Relaxed structures from a DFT study of Ti substituting for W at the coincidence interface of tetragonal WSi2(110) with Ta-terminated WC-type TaN(0001)

They can include metastable forms and reference structures, such as a clean host or a free molecule. Learned potentials proposed many of the starting structures, and made any amorphous part.

A periodic cell (N27Si48Ta36TiW23), relaxed in r2SCAN with the first 30 atoms held:
135
Lattice="9.0291 0 0 4.4596 7.8509 0 -0.1231 0.2119 24.719" pbc="T T T"
Si 3.441 1.453 0.026
Si 12.507 6.702 0.018
N 5.983 5.327 20.612
N 1.55 2.692 20.703
N 4.555 2.67 20.68
N 7.56 2.696 20.681
N 3.017 5.288 20.718
N 9.033 5.284 20.68
N 4.517 7.924 20.723
N 7.547 7.917 20.694
N 10.522 7.92 20.73
Ta 7.423 4.5 22.035
Ta 6.108 1.781 22.132
Ta 4.52 4.399 22.071
Ta 9.045 6.99 22.148
Ta 6.052 7.072 22.096
Ta 3.102 1.817 22.225
Ta 9.1 1.89 22.154
Ta 10.508 4.349 22.18
Ta 12.052 7.009 22.234
Si 5.632 5.585 24.294
Si 10.167 2.918 24.442
Si 5.564 3.06 24.399
Si 10.132 5.704 24.447
Si 7.736 6.951 24.427
W 5.571 0.404 24.542
Si 7.836 1.638 24.463
W 3.317 4.338 24.533
W 1.064 0.369 24.561
W 7.966 4.25 24.55
Si 6.861 3.444 2.029
Si 2.325 0.808 2.127
Si 6.854 0.827 2.066
W 4.607 2.145 2.08
W 9.116 2.12 2.085
Si 2.331 3.446 2.064
Si 4.589 4.748 2.051
Si 9.098 4.743 2.056
W 6.835 6.049 2.066
W 11.331 6.055 2.091
Si 4.58 7.369 2.128
Si 9.071 7.364 2.067
W 5.739 0.166 4.346
Si 7.996 1.485 4.343
Si 10.223 2.779 4.344
W 3.457 4.094 4.34
W 7.97 4.092 4.343
Si 5.716 5.399 4.336
Si 7.943 6.698 4.333
W 1.227 0.162 4.362
Si 3.488 1.484 4.36
Si 5.722 2.782 4.36
Si 10.222 5.402 4.364
Si 12.453 6.702 4.363
Si 2.339 0.817 6.646
Si 6.863 0.821 6.617
W 4.598 2.123 6.617
W 9.114 2.124 6.616
Si 2.334 3.433 6.608
Si 6.856 3.434 6.635
Si 4.568 4.732 6.61
Si 9.085 4.733 6.63
W 6.823 6.055 6.6
W 11.344 6.052 6.627
Si 4.566 7.372 6.638
Si 9.089 7.368 6.615
Si 5.717 5.407 8.838
Si 7.925 6.687 8.84
W 1.217 0.168 8.894
W 5.758 0.161 8.886
Si 3.478 1.462 8.927
Si 7.996 1.485 8.942
Si 5.718 2.771 8.939
Si 10.232 2.783 8.918
W 3.442 4.074 8.873
W 7.97 4.101 8.864
Si 10.219 5.393 8.909
Si 12.473 6.712 8.923
Si 4.587 4.76 10.936
Si 9.03 7.338 10.936
W 9.109 2.265 11.135
W 6.793 6.018 11.126
Ti 4.596 2.064 11.179
Si 6.762 3.426 11.241
Si 9.046 4.83 11.24
W 11.36 6.023 11.156
Si 2.349 0.718 11.268
Si 6.891 0.765 11.287
Si 2.428 3.426 11.256
Si 4.561 7.413 11.374
Ta 4.523 4.457 13.449
Ta 3 1.876 13.527
Ta 6.067 1.881 13.534
Ta 7.628 4.431 13.534
Ta 10.46 4.436 13.509
Ta 9.054 7.1 13.459
Ta 6.054 7.072 13.591
Ta 12.012 7.053 13.607
Ta 9.071 1.687 13.656
N 1.521 2.696 15.01
N 4.545 2.697 14.957
N 7.565 2.694 15.003
N 3.01 5.313 14.967
N 6.043 5.315 14.964
N 9.054 5.316 14.986
N 10.519 7.934 14.999
N 7.532 7.95 14.991
N 4.51 7.871 15.073
Ta 3.046 1.823 16.409
Ta 6.056 1.822 16.407
Ta 9.065 1.81 16.442
Ta 4.532 4.434 16.378
Ta 7.542 4.435 16.391
Ta 10.554 4.433 16.401
Ta 6.023 7.045 16.422
Ta 12.036 7.043 16.437
Ta 9.031 7.06 16.394
N 4.542 2.686 17.834
N 7.553 2.687 17.842
N 3.019 5.304 17.843
N 6.026 5.302 17.82
N 9.045 5.311 17.83
N 7.528 7.929 17.843
N 10.525 7.92 17.85
N 1.542 2.688 17.858
N 4.503 7.919 17.867
Ta 4.525 4.433 19.244
Ta 7.535 4.434 19.242
Ta 3.055 1.812 19.289
Ta 6.061 1.814 19.272
Ta 9.066 1.812 19.294
Ta 10.551 4.433 19.285
Ta 9.032 7.044 19.275
Ta 12.038 7.048 19.306
Ta 6.016 7.055 19.263

A slab (N27Si48Ta36TiW23), relaxed in r2SCAN with the first 30 atoms held:
135
Lattice="9.0291 0 0 4.4596 7.8509 0 0 0 35.37" pbc="T T F"
N 3.087 0.066 13.647
N 4.555 2.67 13.633
N 7.56 2.696 13.634
N 5.983 5.327 13.565
N 9.033 5.284 13.633
N 0.057 0.073 13.676
N 6.062 0.069 13.683
N 1.55 2.692 13.656
N 3.017 5.288 13.671
Ta 4.52 4.399 15.024
Ta 7.423 4.5 14.988
Ta 6.052 7.072 15.049
Ta 6.108 1.781 15.085
Ta 9.1 1.89 15.107
Ta 10.508 4.349 15.133
Ta 9.045 6.99 15.101
Ta 3.102 1.817 15.178
Ta 12.052 7.009 15.187
Si 5.632 5.585 17.247
Si 7.836 1.638 17.416
Si 10.167 2.918 17.395
Si 5.564 3.06 17.352
Si 10.132 5.704 17.4
Si 7.736 6.951 17.38
W 1.064 0.369 17.514
W 5.571 0.404 17.495
W 7.966 4.25 17.503
W 3.317 4.338 17.486
Si 3.318 1.665 17.698
Si 12.384 6.914 17.69
Ta 3.048 1.815 6.507
Ta 6.058 1.813 6.506
Ta 9.068 1.814 6.508
Ta 4.533 4.432 6.502
Ta 7.545 4.431 6.5
Ta 10.555 4.432 6.508
Ta 9.032 7.049 6.506
Ta 12.04 7.049 6.509
Ta 6.021 7.05 6.503
N 0.047 0.07 7.974
N 3.06 0.07 7.972
N 6.07 0.068 7.974
N 1.536 2.686 7.975
N 4.545 2.684 7.97
N 7.556 2.684 7.97
N 3.02 5.305 7.973
N 6.031 5.304 7.965
N 9.044 5.304 7.97
Ta 7.542 4.43 9.349
Ta 3.046 1.812 9.363
Ta 6.055 1.812 9.359
Ta 9.066 1.813 9.363
Ta 4.53 4.43 9.352
Ta 10.552 4.43 9.363
Ta 6.019 7.049 9.354
Ta 9.03 7.048 9.361
Ta 12.037 7.048 9.368
N 0.042 0.069 10.807
N 3.061 0.074 10.802
N 6.072 0.065 10.808
N 1.539 2.682 10.812
N 4.541 2.679 10.798
N 7.556 2.681 10.795
N 3.016 5.309 10.805
N 6.028 5.305 10.781
N 9.045 5.303 10.796
Ta 3.053 1.81 12.245
Ta 6.063 1.812 12.227
Ta 9.066 1.811 12.241
Ta 4.524 4.433 12.204
Ta 7.535 4.431 12.198
Ta 10.55 4.431 12.242
Ta 9.032 7.042 12.232
Ta 6.014 7.054 12.212
Ta 12.038 7.048 12.255
Si 6.733 1.042 19.736
W 4.486 2.36 19.749
Si 2.208 3.66 19.736
Si 6.739 3.658 19.701
Si 4.468 4.963 19.724
Si 8.976 4.957 19.728
W 6.713 6.264 19.736
Si 8.948 7.578 19.74
Si 2.203 1.023 19.799
W 8.994 2.334 19.756
W 11.208 6.269 19.762
Si 4.457 7.582 19.8
W 1.107 0.375 22.031
W 5.617 0.384 22.013
Si 3.365 1.699 22.026
Si 7.873 1.699 22.017
Si 5.602 2.999 22.028
Si 10.104 2.996 22.019
W 3.336 4.309 22.01
W 7.848 4.31 22.011
Si 5.595 5.615 22.013
Si 10.099 5.616 22.035
Si 7.822 6.913 22.008
Si 12.333 6.918 22.031
Si 2.223 1.036 24.3
Si 6.744 1.037 24.297
W 4.478 2.345 24.278
W 8.992 2.344 24.277
Si 2.211 3.653 24.298
Si 6.736 3.654 24.295
Si 4.454 4.958 24.282
Si 8.967 4.953 24.296
W 6.708 6.269 24.285
W 11.221 6.269 24.281
Si 4.444 7.584 24.302
Si 8.96 7.581 24.283
W 5.616 0.38 26.52
W 3.339 4.309 26.52
W 1.096 0.399 26.553
Si 3.364 1.695 26.576
Si 7.892 1.704 26.614
Si 5.592 2.995 26.575
Si 10.093 2.985 26.614
W 7.86 4.29 26.552
Si 5.59 5.619 26.568
Si 10.106 5.622 26.575
Si 7.826 6.92 26.569
Si 12.337 6.918 26.576
W 4.477 2.345 28.707
W 6.708 6.268 28.686
W 11.222 6.271 28.708
Si 6.702 1.014 28.773
Si 2.251 3.678 28.773
Si 2.24 0.959 28.868
Si 6.715 3.726 28.866
Si 4.429 4.943 28.86
Si 8.915 5.007 28.867
Si 4.503 7.531 28.868
Si 8.986 7.596 28.86
Ti 8.993 2.345 28.952

A slab (N27Si48Ta36TiW23), relaxed in r2SCAN with the first 30 atoms held:
135
Lattice="9.0291 0 0 4.4596 7.8509 0 0 0 35.37" pbc="T T F"
N 3.087 0.066 13.647
N 4.555 2.67 13.633
N 7.56 2.696 13.634
N 5.983 5.327 13.565
N 9.033 5.284 13.633
N 0.057 0.073 13.676
N 6.062 0.069 13.683
N 1.55 2.692 13.656
N 3.017 5.288 13.671
Ta 4.52 4.399 15.024
Ta 7.423 4.5 14.988
Ta 6.052 7.072 15.049
Ta 6.108 1.781 15.085
Ta 9.1 1.89 15.107
Ta 10.508 4.349 15.133
Ta 9.045 6.99 15.101
Ta 3.102 1.817 15.178
Ta 12.052 7.009 15.187
Si 5.632 5.585 17.247
Si 7.836 1.638 17.416
Si 10.167 2.918 17.395
Si 5.564 3.06 17.352
Si 10.132 5.704 17.4
Si 7.736 6.951 17.38
W 1.064 0.369 17.514
W 5.571 0.404 17.495
W 7.966 4.25 17.503
W 3.317 4.338 17.486
Si 3.318 1.665 17.698
Si 12.384 6.914 17.69
Ta 3.048 1.815 6.507
Ta 6.058 1.813 6.505
Ta 9.068 1.814 6.508
Ta 4.533 4.432 6.502
Ta 7.545 4.431 6.5
Ta 10.555 4.432 6.508
Ta 9.032 7.049 6.506
Ta 12.04 7.049 6.509
Ta 6.021 7.05 6.503
N 0.047 0.07 7.974
N 3.06 0.07 7.971
N 6.07 0.068 7.974
N 1.536 2.686 7.975
N 4.545 2.684 7.97
N 7.556 2.684 7.969
N 3.02 5.305 7.973
N 6.031 5.304 7.964
N 9.044 5.304 7.97
Ta 7.542 4.43 9.348
Ta 3.046 1.812 9.363
Ta 6.055 1.812 9.359
Ta 9.066 1.813 9.363
Ta 4.53 4.43 9.351
Ta 10.552 4.43 9.363
Ta 6.018 7.049 9.354
Ta 9.03 7.048 9.361
Ta 12.037 7.048 9.367
N 0.042 0.069 10.807
N 3.061 0.074 10.802
N 6.072 0.066 10.808
N 1.539 2.682 10.812
N 4.541 2.679 10.798
N 7.556 2.681 10.795
N 3.016 5.309 10.805
N 6.028 5.305 10.781
N 9.045 5.303 10.796
Ta 3.053 1.81 12.245
Ta 6.062 1.812 12.227
Ta 9.066 1.811 12.241
Ta 4.524 4.433 12.204
Ta 7.535 4.431 12.198
Ta 10.55 4.431 12.242
Ta 9.032 7.042 12.232
Ta 6.014 7.054 12.212
Ta 12.038 7.048 12.255
Si 6.732 1.042 19.735
Si 2.208 3.66 19.735
Si 6.738 3.658 19.7
Si 4.467 4.964 19.723
Si 8.976 4.958 19.728
W 6.714 6.262 19.738
Si 8.947 7.578 19.738
Si 2.203 1.023 19.799
W 8.992 2.336 19.755
W 4.485 2.361 19.75
W 11.207 6.27 19.763
Si 4.456 7.582 19.8
W 1.105 0.379 22.026
W 5.615 0.385 22.015
Si 3.361 1.699 22.032
Si 7.872 1.696 22.011
Si 5.6 3 22.029
Si 10.108 2.995 22.014
W 3.337 4.311 22.012
W 7.849 4.308 22.025
Si 5.591 5.619 22.013
Si 10.099 5.618 22.036
Si 7.82 6.918 22.007
Si 12.335 6.921 22.037
Si 2.222 1.033 24.312
Si 6.739 1.032 24.289
W 4.48 2.348 24.278
W 8.998 2.334 24.286
Si 2.217 3.655 24.289
Si 6.728 3.656 24.302
Si 4.452 4.962 24.288
Si 8.969 4.96 24.302
W 6.699 6.282 24.286
W 11.216 6.268 24.281
Si 4.446 7.583 24.315
Si 8.957 7.585 24.288
W 5.619 0.383 26.529
W 3.334 4.309 26.529
W 7.848 4.309 26.537
Ti 1.105 0.383 26.619
Si 3.351 1.691 26.588
Si 7.863 1.701 26.572
Si 5.59 2.995 26.581
Si 10.108 3.007 26.572
Si 5.588 5.609 26.571
Si 10.106 5.623 26.581
Si 7.834 6.917 26.571
Si 12.346 6.927 26.588
W 4.48 2.349 28.712
W 9.004 2.323 28.689
W 6.691 6.298 28.686
W 11.216 6.269 28.712
Si 6.705 1.011 28.868
Si 2.251 3.674 28.868
Si 6.764 3.679 28.884
Si 4.415 4.945 28.867
Si 8.931 4.94 28.884
Si 8.991 7.608 28.867
Si 2.199 1.022 28.97
Si 4.467 7.598 28.97

A slab (N27Si48Ta36TiW23), relaxed in r2SCAN with the first 30 atoms held:
135
Lattice="9.0291 0 0 4.4596 7.8509 0 0 0 35.37" pbc="T T F"
N 3.087 0.066 13.647
N 4.555 2.67 13.633
N 7.56 2.696 13.634
N 5.983 5.327 13.565
N 9.033 5.284 13.633
N 0.057 0.073 13.676
N 6.062 0.069 13.683
N 1.55 2.692 13.656
N 3.017 5.288 13.671
Ta 4.52 4.399 15.024
Ta 7.423 4.5 14.988
Ta 6.052 7.072 15.049
Ta 6.108 1.781 15.085
Ta 9.1 1.89 15.107
Ta 10.508 4.349 15.133
Ta 9.045 6.99 15.101
Ta 3.102 1.817 15.178
Ta 12.052 7.009 15.187
Si 5.632 5.585 17.247
Si 7.836 1.638 17.416
Si 10.167 2.918 17.395
Si 5.564 3.06 17.352
Si 10.132 5.704 17.4
Si 7.736 6.951 17.38
W 1.064 0.369 17.514
W 5.571 0.404 17.495
W 7.966 4.25 17.503
W 3.317 4.338 17.486
Si 3.318 1.665 17.698
Si 12.384 6.914 17.69
Ti 7.534 0.912 4.5
Ta 3.045 1.825 6.504
Ta 6.025 1.831 6.535
Ta 9.095 1.83 6.533
Ta 4.523 4.425 6.5
Ta 10.562 4.424 6.505
Ta 7.545 4.454 6.474
Ta 6.04 7.039 6.476
Ta 9.017 7.04 6.477
Ta 12.039 7.01 6.539
N 0.052 0.069 7.961
N 3.06 0.067 7.957
N 6.065 0.066 7.961
N 1.56 2.7 7.986
N 4.517 2.7 7.982
N 7.557 2.688 7.956
N 3.02 5.272 7.985
N 6.034 5.305 7.952
N 9.041 5.305 7.956
Ta 7.543 4.429 9.344
Ta 6.018 7.049 9.349
Ta 3.046 1.809 9.367
Ta 6.054 1.813 9.364
Ta 9.067 1.813 9.367
Ta 4.533 4.431 9.356
Ta 10.549 4.431 9.367
Ta 9.031 7.048 9.355
Ta 12.038 7.046 9.373
N 0.042 0.069 10.806
N 3.062 0.071 10.799
N 6.072 0.065 10.806
N 1.54 2.683 10.812
N 4.54 2.679 10.799
N 7.557 2.682 10.794
N 3.016 5.308 10.805
N 6.03 5.306 10.779
N 9.043 5.304 10.794
Ta 3.053 1.81 12.245
Ta 6.063 1.812 12.227
Ta 9.066 1.81 12.241
Ta 4.525 4.433 12.205
Ta 7.535 4.432 12.196
Ta 10.55 4.431 12.242
Ta 9.032 7.041 12.23
Ta 6.014 7.054 12.211
Ta 12.038 7.048 12.255
Si 6.731 1.043 19.736
W 4.484 2.362 19.748
Si 2.207 3.662 19.735
Si 6.736 3.66 19.702
Si 4.465 4.965 19.726
Si 8.975 4.959 19.728
W 6.711 6.264 19.729
Si 8.946 7.58 19.742
Si 2.202 1.024 19.799
W 8.992 2.336 19.752
W 11.206 6.272 19.76
Si 4.455 7.584 19.8
W 1.107 0.373 22.021
W 5.613 0.388 22.015
Si 3.36 1.702 22.025
Si 7.872 1.702 22.017
Si 5.598 3.002 22.025
Si 10.1 2.998 22.019
W 3.333 4.312 22.011
W 7.843 4.316 22.006
Si 5.592 5.618 22.017
Si 10.096 5.62 22.032
Si 7.819 6.916 22.012
Si 12.331 6.923 22.03
Si 2.215 1.038 24.299
Si 6.745 1.044 24.312
W 4.465 2.349 24.276
W 8.994 2.337 24.255
Si 6.73 3.648 24.287
Si 2.201 3.654 24.312
Si 4.443 4.964 24.286
Si 8.972 4.953 24.288
W 6.702 6.275 24.292
W 11.22 6.28 24.279
Si 4.443 7.59 24.3
Si 8.957 7.592 24.287
W 5.626 0.41 26.543
W 3.304 4.313 26.543
W 7.855 4.293 26.492
W 1.108 0.374 26.571
Si 3.318 1.692 26.563
Si 7.908 1.722 26.645
Si 5.559 2.995 26.565
Si 10.065 2.977 26.645
Si 5.596 5.589 26.572
Si 10.118 5.648 26.565
Si 7.845 6.898 26.572
Si 12.358 6.954 26.564
W 4.322 2.321 28.697
W 6.818 6.075 28.687
W 11.314 6.391 28.697
Si 6.717 3.519 28.767
Si 9.09 4.9 28.767
Si 2.236 0.793 28.908
Si 6.584 1.09 28.896
Si 2.239 3.816 28.896
Si 4.462 4.901 28.851
Si 4.645 7.45 28.908
Si 9.002 7.544 28.851

A slab (N27Si48Ta36TiW23), relaxed in r2SCAN with the first 30 atoms held:
135
Lattice="9.0291 0 0 4.4596 7.8509 0 0 0 35.37" pbc="T T F"
N 3.087 0.066 13.647
N 4.555 2.67 13.633
N 7.56 2.696 13.634
N 5.983 5.327 13.565
N 9.033 5.284 13.633
N 0.057 0.073 13.676
N 6.062 0.069 13.683
N 1.55 2.692 13.656
N 3.017 5.288 13.671
Ta 4.52 4.399 15.024
Ta 7.423 4.5 14.988
Ta 6.052 7.072 15.049
Ta 6.108 1.781 15.085
Ta 9.1 1.89 15.107
Ta 10.508 4.349 15.133
Ta 9.045 6.99 15.101
Ta 3.102 1.817 15.178
Ta 12.052 7.009 15.187
Si 5.632 5.585 17.247
Si 7.836 1.638 17.416
Si 10.167 2.918 17.395
Si 5.564 3.06 17.352
Si 10.132 5.704 17.4
Si 7.736 6.951 17.38
W 1.064 0.369 17.514
W 5.571 0.404 17.495
W 7.966 4.25 17.503
W 3.317 4.338 17.486
Si 3.318 1.665 17.698
Si 12.384 6.914 17.69
Ti 9.025 3.525 4.497
Ta 3.067 1.804 6.48
Ta 6.043 1.805 6.476
Ta 9.067 1.776 6.539
Ta 4.531 4.442 6.499
Ta 7.513 4.448 6.529
Ta 10.581 4.447 6.533
Ta 6.01 7.043 6.501
Ta 12.048 7.042 6.506
Ta 9.032 7.072 6.48
N 0.047 0.037 7.986
N 3.063 0.071 7.958
N 6.067 0.069 7.96
N 1.541 2.685 7.962
N 4.545 2.681 7.956
N 7.551 2.682 7.956
N 3.044 5.319 7.983
N 6.003 5.321 7.976
N 9.045 5.308 7.957
Ta 3.045 1.813 9.358
Ta 6.057 1.812 9.353
Ta 9.066 1.811 9.368
Ta 4.53 4.427 9.355
Ta 7.541 4.431 9.353
Ta 10.553 4.431 9.367
Ta 6.021 7.05 9.358
Ta 9.03 7.046 9.356
Ta 12.034 7.049 9.371
N 0.042 0.068 10.808
N 3.063 0.075 10.8
N 6.07 0.067 10.806
N 1.54 2.682 10.81
N 4.542 2.677 10.796
N 7.556 2.681 10.794
N 3.017 5.309 10.805
N 6.027 5.306 10.781
N 9.045 5.303 10.795
Ta 3.054 1.81 12.243
Ta 6.062 1.811 12.225
Ta 9.066 1.81 12.241
Ta 4.524 4.432 12.205
Ta 7.535 4.431 12.198
Ta 10.551 4.431 12.242
Ta 9.032 7.042 12.231
Ta 6.014 7.054 12.213
Ta 12.038 7.048 12.256
Si 6.731 1.043 19.736
W 4.483 2.361 19.748
Si 2.207 3.661 19.735
Si 6.736 3.659 19.702
Si 4.465 4.964 19.726
Si 8.975 4.959 19.728
W 6.711 6.264 19.729
Si 8.946 7.579 19.741
Si 2.202 1.024 19.799
W 8.992 2.336 19.752
W 11.206 6.272 19.76
Si 4.455 7.583 19.8
W 1.106 0.372 22.02
W 5.613 0.387 22.015
Si 3.359 1.702 22.025
Si 7.872 1.701 22.017
Si 5.597 3.001 22.025
Si 10.1 2.997 22.018
W 3.332 4.312 22.011
W 7.843 4.315 22.006
Si 5.591 5.617 22.017
Si 10.096 5.62 22.032
Si 7.819 6.915 22.012
Si 12.33 6.922 22.03
Si 2.214 1.037 24.299
Si 6.745 1.043 24.312
W 4.465 2.348 24.276
W 8.994 2.336 24.255
Si 6.729 3.647 24.287
Si 2.2 3.653 24.312
Si 4.442 4.963 24.286
Si 8.972 4.953 24.288
W 6.702 6.274 24.292
W 11.22 6.279 24.279
Si 4.443 7.59 24.3
Si 8.957 7.591 24.287
W 5.626 0.409 26.543
W 3.303 4.312 26.543
W 7.854 4.292 26.492
W 1.107 0.373 26.571
Si 3.317 1.691 26.563
Si 7.907 1.721 26.645
Si 5.559 2.994 26.565
Si 10.064 2.977 26.645
Si 5.595 5.588 26.572
Si 10.117 5.647 26.565
Si 7.844 6.897 26.572
Si 12.358 6.953 26.564
W 4.322 2.32 28.697
W 6.817 6.074 28.686
W 11.314 6.39 28.697
Si 6.717 3.518 28.767
Si 9.089 4.899 28.767
Si 2.236 0.791 28.909
Si 6.583 1.089 28.896
Si 2.238 3.816 28.896
Si 4.462 4.9 28.85
Si 4.644 7.449 28.908
Si 9.002 7.543 28.85

A slab (N27Si48Ta36TiW23, net moment 1 μB), relaxed in r2SCAN with the first 30 atoms held:
135
Lattice="9.0291 0 0 4.4596 7.8509 0 0 0 35.37" pbc="T T F"
N 3.087 0.066 13.647
N 4.555 2.67 13.633
N 7.56 2.696 13.634
N 5.983 5.327 13.565
N 9.033 5.284 13.633
N 0.057 0.073 13.676
N 6.062 0.069 13.683
N 1.55 2.692 13.656
N 3.017 5.288 13.671
Ta 4.52 4.399 15.024
Ta 7.423 4.5 14.988
Ta 6.052 7.072 15.049
Ta 6.108 1.781 15.085
Ta 9.1 1.89 15.107
Ta 10.508 4.349 15.133
Ta 9.045 6.99 15.101
Ta 3.102 1.817 15.178
Ta 12.052 7.009 15.187
Si 5.632 5.585 17.247
Si 7.836 1.638 17.416
Si 10.167 2.918 17.395
Si 5.564 3.06 17.352
Si 10.132 5.704 17.4
Si 7.736 6.951 17.38
W 1.064 0.369 17.514
W 5.571 0.404 17.495
W 7.966 4.25 17.503
W 3.317 4.338 17.486
Si 3.318 1.665 17.698
Si 12.384 6.914 17.69
Ti 7.557 0.931 4.467
Ta 3.046 1.817 6.505
Ta 6.032 1.826 6.526
Ta 9.09 1.827 6.528
Ta 4.53 4.429 6.499
Ta 7.545 4.447 6.477
Ta 10.555 4.429 6.506
Ta 6.034 7.042 6.479
Ta 9.019 7.041 6.482
Ta 12.039 7.019 6.53
N 0.05 0.068 7.963
N 3.06 0.068 7.958
N 6.065 0.066 7.963
N 1.556 2.697 7.983
N 4.524 2.696 7.978
N 7.556 2.687 7.958
N 3.02 5.28 7.981
N 6.032 5.304 7.953
N 9.042 5.304 7.957
Ta 7.543 4.429 9.343
Ta 6.018 7.049 9.349
Ta 3.046 1.811 9.366
Ta 6.055 1.812 9.364
Ta 9.067 1.813 9.368
Ta 4.532 4.431 9.355
Ta 10.551 4.43 9.366
Ta 9.03 7.048 9.355
Ta 12.037 7.047 9.373
N 0.043 0.069 10.806
N 3.061 0.072 10.799
N 6.071 0.065 10.806
N 1.54 2.683 10.813
N 4.541 2.679 10.799
N 7.556 2.682 10.794
N 3.016 5.308 10.806
N 6.03 5.306 10.779
N 9.043 5.304 10.794
Ta 3.053 1.81 12.245
Ta 6.062 1.812 12.227
Ta 9.066 1.811 12.241
Ta 4.525 4.433 12.205
Ta 7.535 4.432 12.196
Ta 10.55 4.431 12.242
Ta 9.032 7.041 12.23
Ta 6.014 7.054 12.211
Ta 12.038 7.048 12.255
Si 6.732 1.042 19.736
W 4.484 2.361 19.748
Si 2.208 3.66 19.735
Si 6.737 3.659 19.702
Si 4.466 4.963 19.726
Si 8.976 4.958 19.728
W 6.712 6.263 19.729
Si 8.947 7.579 19.742
Si 2.203 1.023 19.799
W 8.993 2.335 19.752
W 11.207 6.271 19.76
Si 4.456 7.583 19.8
W 1.108 0.371 22.021
W 5.615 0.386 22.015
Si 3.361 1.7 22.025
Si 7.873 1.7 22.017
Si 5.599 3 22.025
Si 10.102 2.996 22.018
W 3.334 4.311 22.011
W 7.844 4.314 22.006
Si 5.593 5.616 22.017
Si 10.098 5.618 22.032
Si 7.82 6.914 22.012
Si 12.332 6.921 22.03
Si 2.217 1.035 24.299
Si 6.747 1.041 24.312
W 4.467 2.346 24.276
W 8.996 2.334 24.255
Si 6.731 3.645 24.286
Si 2.203 3.651 24.312
Si 4.445 4.961 24.286
Si 8.974 4.951 24.287
W 6.704 6.272 24.292
W 11.222 6.277 24.279
Si 4.445 7.588 24.301
Si 8.96 7.589 24.287
W 5.629 0.406 26.543
W 3.307 4.31 26.543
W 7.857 4.291 26.491
W 1.11 0.371 26.572
Si 3.32 1.689 26.564
Si 7.911 1.719 26.645
Si 5.562 2.991 26.566
Si 10.067 2.974 26.645
Si 5.598 5.585 26.571
Si 10.12 5.645 26.566
Si 7.848 6.895 26.571
Si 12.361 6.951 26.565
W 4.325 2.317 28.697
W 6.822 6.07 28.685
W 11.317 6.387 28.697
Si 6.722 3.514 28.767
Si 4.466 4.897 28.849
Si 9.093 4.894 28.767
Si 9.005 7.539 28.849
Si 2.239 0.788 28.911
Si 6.585 1.086 28.897
Si 2.243 3.814 28.898
Si 4.648 7.446 28.911
